Calculated properties

Calculations on Rh2O3(II)-type gallium(III) oxide (+1% uniaxial deformation along [001]) with r2SCAN+rVV10 yield an energy relative to the unstrained cell of 0.884 meV/atom and a uniaxial stress, positive in tension of 3.018 GPa. With GGA-PBEsol, we obtain for Al5In2P3As4 (R3m) (-1.5% uniaxial deformation along [0001]) an energy relative to the unstrained cell of 2.001 meV/atom and a uniaxial stress, positive in tension of -1.836 GPa. With GGA-PBEsol, we obtain for Ag2HgGeS3Te (Cm) (-1.5% biaxial strain in the (001) plane) an energy relative to the unstrained cell of 1.598 meV/atom and a mean in-plane stress, positive in tension of -0.720 GPa. Calculations on ordered Ga0.2Al0.8N (Imm2) (+0.5% uniaxial deformation along [100]) with SG4 yield an energy relative to the unstrained cell of 0.229 meV/atom and a uniaxial stress, positive in tension of 1.479 GPa. Calculations on Cs2SeI4 (I4/mmm) (+1.2% biaxial strain in the (001) plane) with WC yield an energy relative to the unstrained cell of 0.382 meV/atom and a mean in-plane stress, positive in tension of 0.128 GPa. With r2SCAN+D3(BJ)-ATM, we obtain for TiSi3C4 (Pmm2) (+1% equibiaxial strain in (001), other strain components zero) an energy relative to the unstrained cell of 3.258 meV/atom and a mean in-plane stress, positive in tension of 4.682 GPa. With DFT-LDA, we obtain for Nb2SrBa3O9 (P-3m1) (+2.4% equibiaxial strain in (0001), other strain components zero) an energy relative to the unstrained cell of 15.58 meV/atom and a mean in-plane stress, positive in tension of 6.541 GPa. With CAM-B3LYP, we obtain for ZnHg2SeTe2 (Imm2) (-2.4% uniaxial deformation along [100]) an energy relative to the unstrained cell of 3.332 meV/atom and a uniaxial stress, positive in tension of -1.423 GPa. With r2SCAN+D4, we obtain for AlB2P2As (I-4m2) (+3% (100) biaxial strain) an energy relative to the unstrained cell of 25.38 meV/atom and a mean in-plane stress, positive in tension of 8.705 GPa. Calculations on Mg3BN3 (P4/mmm) (-1% biaxial strain in the (001) plane) with r2SCAN meta-GGA yield an energy relative to the unstrained cell of 2.226 meV/atom and a mean in-plane stress, positive in tension of -3.163 GPa. With DFT-LDA, we obtain for ZrAg3KSe4 (P-43m) (-0.8% uniaxial deformation along [110]) an energy relative to the unstrained cell of -0.020 meV/atom and a uniaxial stress, positive in tension of 0.025 GPa. With r2SCAN meta-GGA, we obtain for CsRb2ReO4 (I-4) (+2.4% biaxial strain in the (001) plane, other dimensions held) an energy relative to the unstrained cell of 6.703 meV/atom and a mean in-plane stress, positive in tension of 1.873 GPa.